{"formula": "pristine α-Al₂O₃(0001)", "case": "surface Al atom (bonded to 6 O; 0.7 Å below the adsorbate-free surface's top heavy atom) beside reacted SF4 (split into F3S (on O) and F (on Al)), adsorbate coverage of 0.73 per nm²", "xc": "r²SCAN on r²SCAN+rVV10 geometries", "remark": "other products may be lower", "initial-state Bader charge of Al (no core hole) [e]": 2.48, "atoms-in-molecules (AIM) charge on Al with the core vacancy present and its charge counted [e]": 2.91}